Computed values

rock salt ZnTe in Fm-3m, No. 225 / DFT (LDA) / density of electronic states g(E) within roughly 0.4 eV on either side of the Fermi level 0.447 states/eV per atom
MoBaP2O8 in C2/m, No. 12, [001] axis strained uniaxially by +2% / DFT-PBEsol (remark: doubtful) / density of electronic states g(E) within roughly 0.4 eV on either side of the Fermi level 0.247 states/eV per atom / spin polarisation near the Fermi level 99.38 %
ordered Zr0.25Hf0.75Si2 in Cm, No. 8, cell parameters taken from ZrTi3Si8 / DFT-PBE / density of electronic states g(E) within roughly 0.4 eV on either side of the Fermi level 0.214 states/eV per atom
Zr4Al3C6 in P63/mmc, +3% uniaxial strain along [0001], other dimensions held / DFT (r2SCAN) / density of electronic states g(E) within roughly 0.4 eV on either side of the Fermi level 0.091 states/eV per atom / E(ε) − E(0) 12.81 meV/atom / uniaxial stress σ (positive in tension) 10.83 GPa
Ni2Co2RuSi10 in R3m, No. 160, 4.5 GPa / DFT-PBEsol / density of electronic states g(E) within roughly 0.4 eV on either side of the Fermi level 0.273 states/eV per atom
Ni3Hf2Si4 in Cmce, No. 64, +2% equibiaxial strain in (001) / PW91 / density of electronic states g(E) within roughly 0.4 eV on either side of the Fermi level 0.423 states/eV per atom
AlB2N3 in P3m1, No. 156, 1 GPa / rev-vdW-DF2 (remark: doubtful) / density of electronic states g(E) within roughly 0.4 eV on either side of the Fermi level 0.290 states/eV per atom
AlIn4SbAs6 in C222, No. 21 / DFT-PBE / density of electronic states g(E) within roughly 0.4 eV on either side of the Fermi level 0.201 states/eV per atom
ordered Ta0.5Nb0.5WSe4 in P-6m2, No. 187 / r2SCAN+D3(BJ) / density of electronic states g(E) within roughly 0.4 eV on either side of the Fermi level 0.353 states/eV per atom
MnFe2Ni9 in Cmmm / DFT-PBE / density of electronic states g(E) within roughly 0.4 eV on either side of the Fermi level 0.791 states/eV per atom / spin polarisation near the Fermi level -34.66 % / maximum site-projected spin moment 3.192 μB
Pt5SSe6Te3 in P3m1, +1% biaxial strain in the (0001) plane / r2SCAN+rVV10 / density of electronic states g(E) within roughly 0.4 eV on either side of the Fermi level 0.322 states/eV per atom
Ti2Fe3Ga in P63/mmc, on the lattice of Zr2Fe3Ga / PW91 (remark: doubtful) / density of electronic states g(E) within roughly 0.4 eV on either side of the Fermi level 0.774 states/eV per atom / spin polarisation near the Fermi level -10.57 % / maximum site-projected spin moment 1.952 μB
TiMoSe2Te2 in Pm / DFT-PBE / density of electronic states g(E) within roughly 0.4 eV on either side of the Fermi level 0.635 states/eV per atom
HgSe2 in Pa-3, No. 205 / DFT (LDA) / density of electronic states g(E) within roughly 0.4 eV on either side of the Fermi level 0.212 states/eV per atom
InNb4C3 in P6_3/mmc, No. 194 / DFT (r2SCAN) / density of electronic states g(E) within roughly 0.4 eV on either side of the Fermi level 0.272 states/eV per atom
Bi2Se in P-3m1, No. 164, (10-10) in-plane biaxial strain of +3%, no out-of-plane cell relaxation / PW91 (remark: doubtful) / density of electronic states g(E) within roughly 0.4 eV on either side of the Fermi level 0.486 states/eV per atom